Calculated properties

An O atom (bonded to 3 In; 2.36 Å from the defect) at interstitial H (charge -1; as H on metal; nearest metals In at 1.9 Å, In at 2.0 Å, In at 2.3 Å, Ga at 3.2 Å and In at 3.3 Å) in amorphous In-Ga oxide (In:Ga = 2:1) was studied in r²SCAN (remark: such values missed their lab check; a learned potential made the glass; usually not the lowest form at this charge; the sign means little, as η is near 1), where its oxygen-17 quadrupolar coupling C_Q equals -3.71 MHz and its electric field gradient asymmetry parameter equals 0.92.
Within GGA-PBEsol, a single Mn adatom on monolayer WS₂ (no reaction with the surface) (remark: the same calculation in r2SCAN+rVV10 missed its lab check) is found to have an E_bind vs. free atom (> 0 if bound) of 1.24 eV.
Within r²SCAN, a Zn atom (bonded to 4 O; 2.88 Å from the defect) at an O vacancy holding two H (charge 0; as two H on metals; the missing O was bonded to 1 In and 3 Zn; nearest metals Zn at 1.9 Å, Zn at 2.0 Å, In at 2.1 Å, Zn at 2.7 Å and Zn at 2.9 Å) in amorphous oxide of In and Zn in the atomic ratio 1:2 (remark: not checked against measurements; a learned potential made the glass; with the core hole its sign may differ) is found to have an initial-state ΔBE(Zn 1s) vs. the Zn mean in the defect-free film of 0.66 eV and an initial-state Zn 1s core-level binding energy shift relative to the same atom in the defect-free structure of 0.28 eV.
The reaction PH2* → PH* + H* (decomposition of an adsorbed fragment; the group's H moves to a surface C atom that is bonded to its site) at two bonded surface atoms (C-PH2 and bare C) on otherwise H-terminated C(110) diamond surface (simulation cell of area 1.07 nm²) was studied in r²SCAN+rVV10, where its post-reaction bond distance R(H-C) of the newly formed bond equals 1.09 Å.